* Bi2S2Se [R-3m]: HSE06+D3 computed VBM–CBM gap 1.52 eV
* Sr2RuAgN [P4/mmm]: DFT (PBEsol) elastic constant C33 335.7 GPa, elastic constant C44 25.42 GPa, Drude plasma energy ħω_p averaged over directions 4.427 eV, ħω_p,ab 2.426 eV, Drude ħω_p (c-axis component) 6.857 eV, direction-averaged resistivity scaling figure of merit (ρ_0λ) 16.63 10⁻¹⁶ Ω m²
* D019 Ir3Mo: r2SCAN-L computed VBM–CBM gap 0.00 eV
* PbPt2Sc [Fm-3m]: DFT (PBEsol) ΔH_f -0.65 eV per atom
* Sc3S [Cmcm]: PET-OMAD-S (machine-learned potential) cell volume per atom 19.1 Å3/atom
* Ga2PbTe4 [Cccm]: DFT-LDA directional harmonic mean hole mass ⟨1/m_h*⟩⁻¹ 0.393 mₑ
* GaAuZr [P63/mmc]: PET-OMat-S (machine-learned potential) G_Hill 47.38 GPa, polycrystalline Young's modulus (Hill) 125.1 GPa, energy difference ΔE with respect to the F-43m phase -19.04 meV per atom, VRH Poisson's ratio 0.320, longitudinal sound velocity v_l (polycrystalline) 4.069 km s⁻¹, polycrystalline transverse sound velocity 2.094 km s⁻¹
* cubic aluminium trifluoride: r2SCAN meta-GGA a 3.596 Å, density ρ 3.000 g/cc, average nearest-neighbour interatomic distance 1.798 Å, average distance between Al and its 6 nearest neighbours 1.798 Å [experiment: AlF3 (R-3c): density = 3.197 g/cm³ (293 K)]